DFT results

r²SCAN run on Sb on Si's site near the interface of SiO2 on Si0.75Ge0.25(001) strained to Si, 1.7 Å into the amorphous SiO2 from interface 1, at a site bonded to 4 O, Fermi level at the VBM of Si0.75Ge0.25, against rhombohedral Sb and Si (remark: one site in one model; not checked against measurements) finished: defect formation energy in charge state -1 = 5.39 eV
HISS run on interstitial O in non-crystalline Ga-Zn oxide of metal ratio Ga:Zn = 1:2, at a site where it rests at charge 0 as a peroxide ion, with O bonded to Zn at 1.97 Å, Ga at 2.21 Å, Zn at 2.24 Å, and O bonded to Zn at 1.93 Å, Zn at 2.00 Å, Fermi level at the conduction band minimum, against ½O2 (remark: a learned potential made the glass; not checked against measurements, and a related check on crystals missed; one site in one model; includes a lasting rearrangement of the glass) finished: formation energy in charge state -2 = -2.78 eV
rev-vdW-DF2 run on C(CH3)N(CH3)SiN(CH3) ring adsorbed on Ni(111) (remark: this method missed its lab check) finished: formation energy (gas-phase reference states: CH4, NH3, SiH4, H2) = 2.42 eV
r²SCAN+rVV10//rev-vdW-DF2 run on SiCH3 adsorbed on Pt(111) (remark: the same calculation in rev-vdW-DF2 missed its lab check) finished: E_f [CH4(g)/SiH4(g)/H2(g) reference] = -2.59 eV
rev-vdW-DF2 run on IrCl* on N-precovered Ir(111), 3.9 N nm⁻², supercell area of 1.03 nm² (remark: this method missed its lab check on clean surfaces) finished: formation energy w.r.t. Ir(s) + HCl(g) + H2(g) = 0.57 eV, change in adsorbate binding energy from the clean surface (positive = weakened, negative = strengthened) = 0.56 eV
rev-vdW-DF2 run on CH2C(O)CHCC_ads on rhodium (100) (remark: this method missed its lab check) finished: E_f [CH4(g)/H2O(g)/H2(g) reference] = 4.86 eV
optB88-vdW//rev-vdW-DF2 run on Hf/N-terminated HfN(100) with adsorbed HfH(NH) (remark: the same calculation in rev-vdW-DF2 missed its lab check) finished: formation energy w.r.t. Hf(s) + NH3(g) + H2(g) = -1.38 eV
optB88-vdW//rev-vdW-DF2 run on Al(CH3)2 adsorbed on the Al-terminated Al3Ti(110) surface precovered with 17.1 Al atoms/nm², supercell area of 1.4 nm² (remark: the same calculation in rev-vdW-DF2 missed its lab check on clean surfaces) finished: formation energy w.r.t. Al(s) + CH4(g) + H2(g) = 0.63 eV
rev-vdW-DF2 run on atomic H adsorbed on Si-terminated NbSi2(10-12) precovered with 9.8 Si per nm², 1.53 nm² cell (remark: this method missed its lab check on clean surfaces) finished: ΔEf (vs. H2(g)) = -0.46 eV, change in adsorbate binding energy from the clean surface (positive = weakened, negative = strengthened) = -0.01 eV
RPBE//rev-vdW-DF2 run on atomic Ni adsorbed on Ni-terminated δ-Ni2Si(100) (axes b < a < c) precovered with 1.9 PF3 per nm², supercell area of 1.05 nm² (remark: the same calculation in rev-vdW-DF2 missed its lab check on clean surfaces) finished: E_f vs. bulk Ni = -0.02 eV, change in adsorbate binding energy from the clean surface (positive = weakened, negative = strengthened) = 0.06 eV
HSE06 (relaxed in HSE06) run on Cl_O in amorphous Ga-Zn oxide (Ga:Zn = 1:5), averaged over sites, EF = CBM, ½Cl2 and ½O2 references (remark: a learned potential made the glass; not checked against measurements) finished: formation energy in charge state +1 = 1.73 eV
r²SCAN run on C interstitial near the nitrided SiO2–4H-SiC(11-20) interface, 0.9 Å into the amorphous SiO2 from interface 2, bonded to 1 N at charge +2, bonded to 1 H + 1 O + 2 Si at charge -2, Fermi level at the VBM of 4H-SiC, against graphite (remark: one site in one model; includes a wider rearrangement of the stack; the defect moves or rebonds away from this site; not checked against measurements) finished: defect formation energy in charge state -2 = 10.02 eV
DD-PBE0 run on O vacancy in amorphous In–Mg–Zn–O with a cation ratio In:Mg:Zn of 3:1:2, mean over sites, EF = E_CBM, vs. ½O2 (remark: a learned potential made the glass; not checked against measurements) finished: formation energy in charge state +2 = 3.16 eV
HISS run on chlorine incorporated in place of oxygen in an amorphous oxide of In, Ga and Zn in the atomic ratio 2:3:1, O site originally coordinated by two Ga (1.88, 2.02 Å), Zn (2.12 Å) and In (2.22 Å), EF at the CBM, referenced to ½Cl2 and ½O2 (remark: a learned potential made the glass; not checked against measurements; one site in one model; includes a lasting rearrangement of the glass) finished: formation energy in charge state +1 = 2.42 eV
r²SCAN+rVV10//rev-vdW-DF2 run on CH2C(CH)NH2 adsorbed on Al/Cu-terminated θ-CuAl2(101) (remark: the same calculation in rev-vdW-DF2 missed its lab check; the surface itself rearranges) finished: E_f [CH4(g)/NH3(g)/H2(g) reference] = 3.43 eV
RPBE//rev-vdW-DF2 run on SiH3SiH2SiH2 adsorbed on Si-terminated tetragonal MoSi2(112) precovered with 5.6 I per nm², 1.24 nm² cell (remark: the same calculation in rev-vdW-DF2 missed its lab check on clean surfaces; the surface itself rearranges; the layer rearranges into a higher form than its reference, and a lower one may exist; the search may have missed a lower arrangement of the layer) finished: formation energy ΔEf with respect to gaseous SiH4 and H2 = 1.69 eV, change in adsorbate binding energy from the clean surface (positive = weakened, negative = strengthened) = 1.88 eV
r²SCAN+rVV10//rev-vdW-DF2 run on Hf(CH3NCH2)(N(CH3)2)3 adsorbed on Si-terminated HfSi(210) (axes b < c < a) (remark: the same calculation in rev-vdW-DF2 missed its lab check) finished: E_form using solid Hf and CH4, NH3 and H2 gases as references = 3.62 eV
r²SCAN run on interstitial O in the SiO2/Si(001) interface region, 0.4 Å deep on the Si side of interface 1, 2 Si bonds for q = +2, 2 Si bonds for q = -2, EF = E_VBM(Si), μ from O2 molecules (remark: one site in one model; includes a wider rearrangement of the stack; its rebonding leaves an atom further out short of a bond; not checked against measurements) finished: defect formation energy in charge state -1 = -1.04 eV, defect formation energy in charge state -2 = 0.01 eV
HISS run on chlorine incorporated in place of oxygen in an amorphous oxide of In, Ga and Zn in the atomic ratio 1:4:1, O site originally coordinated by three Ga (1.85, 1.90, 2.13 Å) and one Zn (2.20 Å), EF at the CBM, referenced to ½Cl2 and ½O2 (remark: a learned potential made the glass; not checked against measurements; one site in one model) finished: formation energy in charge state +1 = 3.40 eV, formation energy in charge state -1 = 3.15 eV
rev-vdW-DF2 run on AlH(EtCp) adsorbed on Al-terminated Ni2Al3(10-11) (remark: this method missed its lab check) finished: formation energy w.r.t. Al(s) + CH4(g) + H2(g) = 5.77 eV
r²SCAN run on an O vacancy near the interface of amorphous HfO2 on amorphous Al2O3, 5.5 Å into the amorphous HfO2 from interface 1, at a site bonded to 3 Hf, Fermi level at the VBM of amorphous HfO2, against O2 molecules (remark: one site in one model; not converged with the cell's size; not checked against measurements) finished: defect formation energy in charge state +1 = 3.25 eV
r²SCAN run on In vacancy near the interface of In0.5Ga0.5As strained in-plane to the InP(001) lattice, 8.1 Å into the In0.5Ga0.5As from interface 1, at a site bonded to 4 As, Fermi level at the VBM of In0.5Ga0.5As, against tetragonal In (remark: one site in one model; not checked against measurements) finished: defect formation energy in charge state -1 = 3.54 eV, defect formation energy in charge state -2 = 3.73 eV, defect formation energy in charge state -3 = 4.13 eV
optB88-vdW//rev-vdW-DF2 run on CH2CHCH2 on the Si-terminated PtSi(011) surface (axes b < a < c) with a precoverage of 15.8 Si per nm², supercell area of 1.58 nm² (remark: the same calculation in rev-vdW-DF2 missed its lab check on clean surfaces; the surface itself rearranges; the search may have missed a lower arrangement of the layer) finished: formation energy ΔEf with respect to gaseous CH4 and H2 = 1.69 eV, change in adsorbate binding energy from the clean surface (positive = weakened, negative = strengthened) = -0.07 eV
HISS run on interstitial O2 in an amorphous In–Ga–Zn oxide with atomic ratio In:Ga:Zn = 2:1:3, for EF at the CB minimum and a reservoir of O2 gas, at the edge of a void where it settles at charge 0 as triplet O2, one O having zero metal coordination and its partner attached to Zn at 2.39 Å (remark: a learned potential made the glass; not checked against measurements, and a related check on crystals missed; without dispersion; one site in one model; includes a lasting rearrangement of the glass) finished: formation energy in charge state 0 = 1.57 eV, formation energy in charge state -1 = 0.22 eV